First-principles data

At the r²SCAN-D4//ωB97X-D3(BJ) level, the gas-phase ion-pair formation e⁻ + SnClI → SnCl⁺ + I⁻ + e⁻ (remark: not checked against measurements) shows a 0 K thermochemical threshold energy of 7.00 eV.
At the ωB97M-V//ωB97X-D3(BJ) level, the gas-phase ion-pair formation e⁻ + MoCp2Cl2 → MoCp2Cl⁺ + Cl⁻ + e⁻ (remark: not checked against measurements; a ground state's spin is unsure) shows a 0 K thermochemical threshold energy of 5.53 eV.